Computed values

crystal  case  functional  remark  core-level C 1s binding-energy shift (relative to C bonded to 3 H and Si in gaseous SiMe3(NC4H8)) [eV]
amorphous SiO₂ with 4.1 OH groups/nm²  C atom (in C6H14NSi; bonded to 3 H and Si; one of 2 alike) of the adsorbed product of the step O-H* + SiMe3(NC4H8) → O-SiMe2(NC4H8)* + CH4, coverage 0.69 per nm²  HSE06 ΔSCF on r²SCAN+rVV10 geometries  not checked against measurements; one small patch, and a learned potential made the glass; the surface is metastable, as it has a lower form; the product may have lower forms  0.30